TiNbAl$_{6}$ (C2/m, #12) by MS2 → density of electronic states g(E) within roughly 0.2 eV on either side of the Fermi level 0.316 states/eV per atom
Sb$_{3}$B$_{5}$N$_{8}$ (P3m1, #156), using the Al$_{3}$B$_{5}$N$_{8}$ cell parameters by r2SCAN+D3(BJ) → density of electronic states g(E) within roughly 0.4 eV on either side of the Fermi level 0.090 states/eV per atom
Nb$_{4}$CN$_{3}$ (Pm, #6) by DFT (PBE) → cell volume per atom 12.0 Å³ per atom
B$_{2}$AlAsSb$_{2}$ (P3m1, #156) by DFT (PBEsol) → density 5.193 g/cm^3, mean distance to the closest neighbouring atom 2.232 Å, lattice parameter along the a axis 3.785 Å, c 9.460 Å, average B-site bond length (4 nearest neighbors) 2.273 Å
ordered Sn$_{0.25}$Si$_{0.25}$Ge$_{0.5}$ (Pmm2, #25) by PET-MAD-S 1.6 (machine-learned potential) → lowest zone-center optical phonon frequency (negative if imaginary) 76.57 cm⁻¹
ordered Sn$_{0.5}$Si$_{0.5}$O$_{2}$ (Cc, #9) by DFT (PBEsol) → enthalpy of formation -2.10 eV per atom
ordered SnS$_{0.75}$Te$_{0.25}$ (R$\bar{3}$m, #166) by PET-OMAD-S (machine-learned potential) → enthalpy of formation -0.41 eV per atom
SrV$_{2}$C$_{2}$ (P4mm, #99), non-spin-polarized by r2SCAN meta-GGA → density of electronic states g(E) within roughly 0.4 eV on either side of the Fermi level 0.630 states/eV per atom